- intermetallic La5Sn3 (#193), (0001) surface plane, outermost layer a half-occupied layer of La, subsurface La3Sn3: DFT-r2SCAN work function 2.6 eV
- AgNi(CO3)2 (#15), (110) surface plane, outermost layer a half-occupied layer of O, subsurface a half-occupied layer of O and C, from the bulk band edges: DFT-HSE06 E_vac − E_CBM 6.2 eV
- MgCdSi2P4 (#82), (101) surface plane, outermost layer a half-occupied layer of Cd, subsurface P, from the bulk band edges: DFT-HSE06 E_vac − E_CBM 3.9 eV
- BaSbF5 (Pbcm), (010) surface, ending in 2 F over Sb, from the bulk band edges: DFT-HSE06 ionization potential (IP) 7.8 eV
- ScH2Br (R-3m): r²SCAN+rVV10 energy above the convex hull 0.0 meV per atom, crystal binding energy relative to isolated atoms 3.68 eV atom⁻¹, ρ_calc 4.01 g/cm^3
- chalcopyrite cadmium tin arsenide, (101) surface plane, outermost layer As, subsurface Cd, As and Sn and, on the other side, outermost layer Cd, subsurface As and Sn: r²SCAN+rVV10 mean specific surface energy 0.82 J/m2, mean direction-averaged surface stress (tensile positive) 1.3 N/m
- ZnInGaO4 (indium gallium zinc oxide) (#160), Ce at the In position (Ce_In), Δμ at the growth limit of lowest defect ΔHf: r²SCAN with HSE06 band edges (remark: further charges may be stable) formation energy in the +1 charge state with the Fermi level at the valence band maximum -1.80 eV
- Ca3CrN3 (Cmcm), (001) surface, ending in Ca3CrN3 over Ca3CrN3, from the bulk band edges: DFT-r2SCAN E_vac − E_CBM 2.7 eV
- MgHgSn2P4 (magnesium mercury tin phosphide) (#82), Li at the Hg position (Li_Hg), Δμ at the growth limit of lowest defect ΔHf: r²SCAN+rVV10 with HSE06 band edges formation energy in the 0 charge state with the Fermi level at the valence band maximum 0.98 eV, formation energy in the -1 charge state with the Fermi level at the valence band maximum 1.01 eV
- Mg3Nb2O8 (magnesium niobium oxide) (#64), Co at the Mg position (Co_Mg), at (0.25, 0.13, 0.25), Wyckoff 8e, for the growth condition that minimizes the defect's E_f: r²SCAN with HSE06 band edges energy of defect formation with the Fermi level at the gap centre 0.33 eV
- intermetallic BaCaZn (#63): r²SCAN+rVV10 E_exf 43.4 meV/Å², exfoliation energy 143 meV per atom, monolayer density of states at the Fermi level 0.91 per eV per atom, single-layer work function Φ 2.41 eV, single-layer thickness (outermost atoms, center to center) 8.38 Å
- ZnAl10O16 (zinc aluminum oxide) (#160), vacant Al site (Va_Al), under growth conditions most conducive to the defect, on the 3a site at (0, 0, 0.62): r²SCAN with HSE06 band edges energy of defect formation with the Fermi level at the gap centre 1.18 eV